DFT results

formula	space group	method	result
Rb₂SnI₆	P4/mnc	r²SCAN+rVV10	density 4.65 g/cm³; energy above competing phases -32 meV/atom; cohesive energy 2.55 eV/atom
NaOCN	R3m	r²SCAN	calculated band gap 4.99 eV